- Fe1 Hf6 Te2 in P-62m: r2SCAN meta-GGA tellurium 5p occupation number per atom 4.1, centroid of the occupied Te 5p PDOS (EF = 0) -5.50 eV
- Br12 Ca7 Po1 in R-3: r2SCAN+rVV10 volume 34.2 Å3/atom
- Ca1 In4 O8 Y1 in R3m: r2SCAN meta-GGA volume 14.6 Å3/atom
- Y2NbRuSi2 in P-4m2: r2SCAN meta-GGA ΔHf -0.72 eV atom⁻¹
- Li7CrN4 in P42/nmc: r2SCAN meta-GGA net spin moment 0.00 μ_B/atom
- Ag2CoI4 in I-42m: r2SCAN+U+rVV10 magnitude of the spin contribution to the cobalt magnetic moment in the presence of SOC 2.58 μ_B
- As4 Ca2 Ni3 Rh1 in P-4m2: r2SCAN meta-GGA Ca 3d PDOS at EF (states/eV/Ca atom) 0.28, Ni 3d PDOS at EF (states/eV/Ni atom) 0.59, Rh 4d PDOS at EF (states/eV/Rh atom) 0.90, As 4s PDOS at EF (states/eV/As atom) 0.059, As 4p PDOS at EF (states/eV/As atom) 0.41
- As2 Cd1 Cs1 Pb1 in C2/m: r2SCAN+rVV10 lead 6p occupation number per atom 2.2, arsenic 4s occupation number per atom 1.7, occupied As 4s band centre relative to the VBM -10.45 eV, arsenic 4p occupation number per atom 4.0, occupied As 4p band centre relative to the VBM -2.34 eV
- Na3BiSc2Te6 in C2/m: r2SCAN+rVV10 E above hull 9 meV atom⁻¹, cohesive energy 3.60 eV atom⁻¹, volumetric mass density 5.26 g/cm^3, formation energy with SOC -1.117 eV atom⁻¹
- Ge2 Mn3 Nb3 Si1 in P-62m: r2SCAN meta-GGA (remark: metallic, and in good metals electrons carry most of the heat) Pugh's ratio B/G 1.57, longitudinal sound velocity vL 6.24 km s⁻¹, speed of sound (transverse waves) 3.66 km s⁻¹, average acoustic velocity 4.05 km s⁻¹, Debye characteristic temperature 489 K, lower limit of lattice thermal conductivity 1.2 W/mK
- Ba1 Ca2 Ga2 in I4/mmm: r2SCAN meta-GGA ε″ (interband, 0.5 eV) 49, ε″ (interband, 0.75 eV) 24, ε″ (interband, 1 eV) 22, ε″ (interband, 1.25 eV) 18, ε″ (interband, 1.5 eV) 17, ε″ (interband, 2 eV) 14
- Co1 O6 Pr2 Pt1 in P2_1/c: r2SCAN+U average spin moment per Co atom including induced moments 3 μ_B